Simulation summary

## hexagonal Cs2Nb3Tc3Se6 in P-6, hexagonal
r2SCAN+rVV10 results
shear modulus: 19 GPa
elastic modulus (E): 48 GPa

## trigonal LiCuBeS2 in P3m1, trigonal
r2SCANh results
ΔHf: -0.92 eV per atom

## monoclinic cesium tetrafluoroargentate(III) in C2/m, monoclinic
a learned potential, on a structure that the potential relaxed and DFT didn't results
mean atomic volume of the structure optimised with a machine-learned potential and not with DFT: 17.83 Å^3/atom
MLIP formation energy (MLIP-relaxed structure, no DFT relaxation): -1.747 eV per atom
MLIP energy above competing phases (MLIP-relaxed structure, no DFT relaxation): 16 meV atom⁻¹

## Li2BaPb in Pmmn
r²SCAN results
ΔHf: -0.53 eV per atom

## tetragonal KMgP in P4/nmm, tetragonal
r2SCANh results
mean atomic volume: 24.9 Å^3/atom

## monoclinic EuSbO4 in P2/c, monoclinic, U: 5, valence: 3
r2SCAN+U, with Eu³⁺ and U = 5 eV results
highest filled 4f level in r2SCAN+U: -3.4 eV
position of the lowest unoccupied 4f level (r2SCAN+U): 2.4 eV

## orthorhombic Ti3ZnGa4Al2 in Cmmm, orthorhombic
r²SCAN results
net spin moment: 0.00 μ_B/atom

## TiVF6 in P312
HSE06 results
largest site-resolved magnetic moment: 2.24 Bohr magnetons
magnetisation μ0M: 0.35 T
energetic preference for ferromagnetism over the lowest-lying alternative ordering: 1 meV per magnetic atom

## orthorhombic SrPbZr2S6 in Pmc21, orthorhombic
PBEsol results
isochoric thermal pressure coefficient γV at 300 K calculated with PBEsol: 2.89 MPa/K

## Sr2Ni2O5 in Ima2
r²SCAN results
calculated band gap: 0.00 eV

## trigonal LiMnTiI6 in P312, trigonal
r2SCAN+U+rVV10 results
ρ: 4.80 g cm⁻³
decomposition energy ΔEd (compound minus competing phases): -3 meV atom⁻¹

## Sc5B4N3 in P-3m1
PBE results
bulk modulus K: 193 GPa